Compound  Symmetry  Functional  Shear modulus [GPa]  Modulus of elasticity [GPa]
ZnKAs  P4/nmm  r2SCAN meta-GGA  19  48